First-principles data

Q: What does rev-vdW-DF2 give for Al(C2H5)3 on Al/Rh-terminated RhAl(110) with 15.8 preadsorbed Rh atoms per nm² (1.01 nm² cell) (remark: an adsorbed state may be short-lived; it may split as it lands)?
A: The shortest Al–Rh bond length between adsorbate and surface is 2.41 angstrom, the shortest C–Rh bond length between adsorbate and surface is 2.11 angstrom, the longest intra-adsorbate Al-C bond length is 2.54 angstrom and the length of the longest C-C bond within the adsorbed species is 1.54 angstrom.